- GdCoPb5 (space group P4/mmm): PET-OMat-S (machine-learned potential) lowest optical phonon at the zone centre (negative if imaginary) 36.63 cm⁻¹